[ωB97M-V/SMD//B3LYP-D4] fifth intermediate in the aqueous cleavage of the Si-O bond of SiF3-OSi(NH2)3 (a cluster model of silicon oxynitride) by HF2⁻, 3 further explicit waters, etchant at 1 mol/L, associative path; at this point: adduct: Si-O Wiberg bond order (bond to the leaving group) = 0.51, IAO net charge q(Si) of the central atom = 1.98 e, intrinsic atomic orbital (IAO) charge of the departing oxygen = -1.01 e
[binary-encounter-Bethe (BEB) theory on Hartree-Fock orbitals with an ωB97M-V threshold] gaseous SCl2, name: sulfur dichloride: maximum total electron-impact ionization cross section = 9.47 Å²
[HSE06 on r²SCAN geometries] amorphous In-Ga-O with In:Ga = 1:5, metal with the most spin at an O vacancy holding one H (charge 0; with one electron trapped on metals) (remark: not checked against measurements; a learned potential made the glass; this method's Ga and In couplings were 30 to 70% too small in two measured radicals; the isotropic part lacks core polarization; such forms are almost never the stable ones; most sites may ionize in a larger cell; some sites aren't minima in HSE06): isotropic ¹¹⁵In hyperfine coupling (mean over 5 sites where that is In) = 4971 MHz, isotropic hyperfine coupling constant (hfcc) of indium-115, minimum for the 5 sites in which that atom is indium = 3005 MHz, A_iso(¹¹⁵In) (max. of 5 sites where that metal is In) = 6785 MHz, scatter (1σ) of the isotropic ¹¹⁵In hyperfine coupling (over 5 sites where that is In) = 1570 MHz
[PBE0-D3(BJ)//ωB97X-D3(BJ)] H + Zn(C₂H₅)₂ → H₂ + Zn(C₂H₄)(C₂H₅) (abstraction, gas phase): ΔH_rxn at 298 K = -40.3 kJ/mol
[HSE06] Si DB with N_2O backbonding near the Si₂N₂O/Si(001) interface, depth in a-Si₂N₂O = 3.5 Å, relative to interface 1 (remark: one site in one model; one charge is only metastable; this method missed its lab check): thermodynamic transition level ε(+1/0) relative to the Si valence band maximum = -0.45 eV, thermodynamic transition level ε(0/-1) relative to the Si valence band maximum = 1.35 eV
[optB88-vdW//rev-vdW-DF2] Al(CH₃)Cl(ads) → AlCl(ads) + CH₃(ads) on Al₃Ta(110) with Al termination (remark: the same calculation in rev-vdW-DF2 missed its lab check; the saddle has no imaginary mode on a rigid slab): ETS − EIS, with the adsorbed reactant as initial state = 0.74 eV
[ωB97M-V//ωB97X-D3(BJ)] dissociative attachment process e + C₂F₅COF → F + CF₂CF₂CFO⁻ in the gas phase, parent molecule: pentafluoropropionyl fluoride (remark: not checked against measurements): minimum energy thermochemically required for the reaction at 0 K = 3.06 eV
[harmonic transition-state theory on optB88-vdW//rev-vdW-DF2] SiClN(CH₃)₂* → N(CH₃)₂* + SiCl* on hex. MoSi₂(10-11) (Si-term.) (remark: the same calculation in rev-vdW-DF2 missed its lab check on barriers; the surface itself rearranges): decadic logarithm of the forward rate coefficient in s⁻¹ at 200 °C = 9.5, decadic logarithm of the forward rate coefficient in s⁻¹ at 300 °C = 10.2, decadic logarithm of the forward rate coefficient in s⁻¹ at 400 °C = 10.7, log10 of the backward rate constant in site⁻¹ s⁻¹ at 300 °C and unit coverages = 9.4
[HSE06 on r²SCAN geometries] amorphous In-Ga-Zn oxide (In:Ga:Zn = 4:2:3), O atom (bonded to 2 In and 1 Ga; 2.53 Å from the defect) at interstitial H (charge -1; as H on metal; nearest metals In at 1.8 Å, In at 2.2 Å, Zn at 2.4 Å, In at 2.5 Å and In at 3.1 Å) (remark: such values missed their lab check; a learned potential made the glass; usually not the lowest form at this charge): nuclear quadrupole coupling constant C_Q of ¹⁷O = 5.34 MHz
[r²SCAN+rVV10] GaN(0001), with three Cl for every four top Ga atoms, etch step *GaCl + HCl(g) → *GaCl-Cl + H (on 1 N) (HCl splitting its H-Cl bond), N site with initial N–Ga bond lengths of 1.93, 1.94, 1.95 and 1.98 Å, cell area 1.05 nm² (remark: not checked against measurements; the polar slab has an unscreened field): energy of adsorption before the reaction step (negative if bound) = -0.20 eV, product energy with respect to the separated reactants = 0.77 eV
[LDA on r²SCAN+rVV10 geometries] tetragonal (P4mm) BaTiO₃(001) sandwiched between short-circuited Pt(001) electrodes, 17 cation planes thick, ending in BaO, at -3% biaxial strain, fcc Pt strained to fit the film, single domain (remark: not checked against measurements; an interface reacted): normal component of the electric field within the film (negative if directed against the polarisation) = 0.7 MV/cm
[PBEsol] polar Pca2₁ ZrO₂ containing Sm on 18.8% of cation sites together with compensating O-site vacancies on 4.69% of O sites, zero stress, one Zr₂₆Sm₆O₆₁ special quasirandom structure (SQS) (remark: the polar phase is strongly distorted; linear only in small fields): one third of the trace of the static dielectric tensor at fixed strain = 31.0, static dielectric constant along the long a axis at fixed strain = 24.1, static relative permittivity εr along the b axis at constant strain = 29.4, static k value along the polar c axis at fixed strain = 39.5
[PBEsol] Si(100)-(2×1), with one H on each dimer atom, band of the symmetric C-H stretch of CH3 bonded to Si (3 modes per cell) at the reacting site after the step Si-H* + SiMe3Cl → Si-SiMe3* + HCl, 1.2 nm² cell (remark: the product may have lower forms): intensity-weighted average harmonic wavenumber = 2941 cm-1
[LAK on r²SCAN geometries] amorphous In-Ga-Zn-O (In:Ga:Zn = 1:3:6), In atom (neighbours O at 2.09, 2.12, 2.16, 2.24 and 2.27 Å; nearest metal Ga at 2.87 Å; 3.78 Å from the defect) at an O vacancy (charge +1; the missing O was bonded to 2 Ga and 1 Zn; nearest metals Ga at 1.7 Å, Ga at 1.7 Å, Zn at 2.0 Å, Zn at 3.1 Å and Zn at 3.5 Å) (remark: not checked against measurements; a learned potential made the glass; the isotropic part lacks core polarization; this form is never the stable one in HSE06): isotropic part of the ¹¹⁵In hyperfine tensor = 109 MHz, principal hyperfine parameter Aii of ¹¹⁵In (smallest in magnitude) = 106 MHz, ¹¹⁵In HFCC (intermediate-magnitude principal component) = 107 MHz, ¹¹⁵In hyperfine coupling tensor principal component (largest in magnitude) = 115 MHz
[r²SCAN on HSE06 geometries] α-quartz O₂Si, N atom occupying an O lattice site (N_O), charge +1, spin 1, about C1 symmetry, nucleus: O with 2 Si at 1.59 to 1.64 Å, 2.6 Å from the atom with the most spin (remark: HSE06, which gave the structure, may spread the hole too far): nuclear quadrupole coupling constant of ¹⁷O = -4.64 MHz, spin density integrated over the atom's Voronoi cell = 0.077 electrons
[PBEsol] hcp Zr (30-34)[1-210] symmetric tilt grain boundary (remark: the same calculation in r2SCAN missed its lab check; may depend on the cell's size): grain boundary energy = 0.501 J/m²